## elementary step N$_2$O* → N$_2$* + O* on CO-covered Ru(0001) with 7.9 preadsorbed CO per nm², cell cross-section 1.02 nm^2
harmonic transition-state theory on optB88-vdW//rev-vdW-DF2 results
remark: the same calculation in rev-vdW-DF2 missed its lab check on clean surfaces' barriers
log10 of the forward rate constant in s⁻¹ (200 °C): 10.0
log10 of the forward rate constant in s⁻¹ (300 °C): 10.6
log10 of the forward rate constant in s⁻¹ (400 °C): 11.0
log10 of the backward rate constant in s⁻¹ (300 °C, per site at unit coverages): -13.1
log10 of the reaction probability per collision from the gas (300 °C, if the layer doesn't block it): -0.1